Crystal & Case & Functional & Remark & Result \\
\hline
the gas-phase reaction cyclo[C(CHCH3)CHCHCHCH] → cyclo[C(CHCH2)CHCHCHCH] + H & - & PBE0-D3(BJ) & - & reaction enthalpy at 298 K 320.2 kJ/mol; reaction entropy at 298 K and 1 bar 114 J/(mol K) \\
the gas-phase reaction Ta(OEt)5 + H2O → Ta(OH)(OEt)4 + EtOH & - & PBE0-D3(BJ) & not checked against measurements & reaction enthalpy at 298 K 11.5 kJ/mol; reaction entropy at 298 K and 1 bar 27 J/(mol K) \\
the gas-phase reaction Se(NHMe)2 → SeH(NHMe) + HN=CH2 & - & ωB97M(2)//PBE0-D3(BJ) & not checked against measurements & reaction enthalpy at 298 K 70.8 kJ/mol \\
gas-phase reaction RuCpEt(CO)2 + NH3 → RuCp(NH2)(CO)2 + C2H6 & - & CCSD(T)//PBE0-D3(BJ) & not checked against measurements & reaction enthalpy at 298 K 30.2 kJ/mol \\
gas-phase reaction SnMe4 + NH3 → SnMe3(NH2) + CH4 & - & CCSD(T)//PBE0-D3(BJ) & not checked against measurements & reaction enthalpy at 298 K -21.3 kJ/mol \\
gas-phase reaction Nb(NtBu)(NEt2)3 + SiH4 → Nb(NtBu)H(NEt2)2 + SiH3(NEt2) & - & ωB97M-V//PBE0-D3(BJ) & not checked against measurements & reaction enthalpy at 298 K 44.8 kJ/mol; Gibbs energy of reaction at 298 K and 1 bar 30 kJ/mol; Gibbs energy of reaction at 500 K and 1 bar 18 kJ/mol; Gibbs energy of reaction at 700 K and 1 bar 6 kJ/mol \\
insertion reaction RhH(CO)4 + SiH2 → Rh(SiH3)(CO)4 in the gas phase & - & r2SCAN-D4//ωB97X-D3(BJ) & the same calculation in ωB97M-V missed its lab check on transition metals' reaction enthalpies & reaction enthalpy at 298 K -292.3 kJ/mol \\
gas-phase reaction Mo(NtBu)2(StBu)2 + H2 → Mo(NtBu)2H(StBu) + tBuSH & - & r2SCAN-D4//PBE0-D3(BJ) & not checked against measurements & reaction enthalpy at 298 K 108.1 kJ/mol \\
gas-phase reaction MoOCl4 + SiF(OSiH3)3 → Mo(OSi(OSiH3)3)Cl4F & second reactant: a molecular model of a fluoride; surface modeled: silica & PBE0-D3(BJ)//ωB97X-D3(BJ) & not checked against measurements & reaction enthalpy at 298 K 45.5 kJ/mol \\
the gas-phase reaction N(CH3)3 → CH3N(CH2)CH3 + H & - & optB88-vdW//PBE0-D3(BJ) & not checked against measurements & reaction enthalpy at 298 K 371.9 kJ/mol \\
gas-phase reaction WF6 + cyclo[OSiH2OSiH2OSiH2OSiH2] → W(OSiH2OSiH2OSiH2OSiH2F)F5 & second reactant: a molecular model of a siloxane ring of four Si; surface modeled: silica & PW6B95-D3(BJ)//ωB97X-D3(BJ) & not checked against measurements & reaction enthalpy at 298 K -68.1 kJ/mol \\
insertion reaction MoCl5 + SiH2 → Mo(SiH2Cl)Cl4 in the gas phase & - & PW6B95-D3(BJ)//ωB97X-D3(BJ) & the same calculation in ωB97M-V missed its lab check on transition metals' reaction enthalpies & reaction enthalpy at 298 K -295.8 kJ/mol \\
gas-phase reaction ZrH4 + NH3 → ZrH3(NH2) + H2 & - & ωB97M-V//PBE0-D3(BJ) & not checked against measurements & reaction enthalpy at 298 K -127.7 kJ/mol; Gibbs energy of reaction at 298 K and 1 bar -130 kJ/mol; Gibbs energy of reaction at 500 K and 1 bar -132 kJ/mol; Gibbs energy of reaction at 700 K and 1 bar -135 kJ/mol \\
the gas-phase reaction IrH(PF3)4 + NH3 → Ir(NH2)(PF3)4 + H2 & - & r2SCAN-D4//PBE0-D3(BJ) & not checked against measurements; a species has a lower, rearranged form & reaction enthalpy at 298 K 120.0 kJ/mol \\
gas-phase reaction SiMe(OMe)3 + H2O → Si(OH)(OMe)3 + CH4 & - & ωB97M(2)//PBE0-D3(BJ) & - & reaction enthalpy at 298 K -111.1 kJ/mol \\
gas-phase reaction MoO2Br2 + SiH3NHSiH3 → MoO2(N(SiH3)2)Br + HBr & second reactant: a molecular model of an imide bridge; surface modeled: silicon nitride & CCSD(T)//ωB97X-D3(BJ) & not checked against measurements & reaction enthalpy at 298 K 28.2 kJ/mol \\
the gas-phase reaction SiH3(NMe2) + NH3 → SiH2(NH2)(NMe2) + H2 & - & ωB97M-V//PBE0-D3(BJ) & - & reaction enthalpy at 298 K -54.4 kJ/mol; Gibbs energy of reaction at 298 K and 1 bar -46 kJ/mol; Gibbs energy of reaction at 500 K and 1 bar -41 kJ/mol; Gibbs energy of reaction at 700 K and 1 bar -37 kJ/mol \\
gas-phase reaction PH2Et → PH3 + C2H4 & - & ωB97M-V//PBE0-D3(BJ) & not checked against measurements & reaction enthalpy at 298 K 101.3 kJ/mol; Gibbs energy of reaction at 298 K and 1 bar 59 kJ/mol; Gibbs energy of reaction at 500 K and 1 bar 31 kJ/mol; Gibbs energy of reaction at 700 K and 1 bar 3 kJ/mol \\
gas-phase reaction Hf(NHEt)(NMe2)3 → HfH(NMe2)3 + HN=CHMe & - & ωB97M-V//PBE0-D3(BJ) & not checked against measurements & reaction enthalpy at 298 K 177.9 kJ/mol; Gibbs energy of reaction at 298 K and 1 bar 131 kJ/mol; Gibbs energy of reaction at 500 K and 1 bar 96 kJ/mol; Gibbs energy of reaction at 700 K and 1 bar 61 kJ/mol \\
gas-phase oxidative addition of H2 to Co(CH2CHCH2)(CO)2 to form CoH2(CH2CHCH2)(CO)2 & - & ωB97M-V//ωB97X-D3(BJ) & this method missed its lab check on transition metals' reaction enthalpies; a species has a lower, rearranged form & reaction enthalpy at 298 K 24.1 kJ/mol; Gibbs energy of reaction at 100 °C and 1 bar 68.5 kJ/mol; Gibbs energy of reaction at 200 °C and 1 bar 80.6 kJ/mol; Gibbs energy of reaction at 300 °C and 1 bar 92.9 kJ/mol; Gibbs energy of reaction at 400 °C and 1 bar 105.2 kJ/mol \\
the gas-phase reaction BHCl2 → BCl + HCl & - & r2SCAN-D4//PBE0-D3(BJ) & not checked against measurements & reaction enthalpy at 298 K 367.8 kJ/mol \\
gas-phase reaction Zn(OMe)2 + H2S → Zn(OMe)(SH) + MeOH & - & PBE0-D3(BJ) & not checked against measurements & reaction enthalpy at 298 K -68.9 kJ/mol; reaction entropy at 298 K and 1 bar 16 J/(mol K) \\
the gas-phase reaction Al(CH3CH(CH2)CH3)2(hfac) → AlH(CH3CH(CH2)CH3)(hfac) + CH3C(CH2)CH3 & hfac: hexafluoroacetylacetonate & ωB97M-V//PBE0-D3(BJ) & not checked against measurements & reaction enthalpy at 298 K 109.5 kJ/mol \\
gas-phase protolysis MoO2Br2 + HN(CH3)2 → MoO2(N(CH3)2)Br + HBr & - & ωB97M-V//ωB97X-D3(BJ) & this method missed its lab check on transition metals' reaction enthalpies & reaction enthalpy at 298 K 10.9 kJ/mol; Gibbs energy of reaction at 100 °C and 1 bar 17.8 kJ/mol; Gibbs energy of reaction at 200 °C and 1 bar 19.8 kJ/mol; Gibbs energy of reaction at 300 °C and 1 bar 21.6 kJ/mol; Gibbs energy of reaction at 400 °C and 1 bar 23.4 kJ/mol \\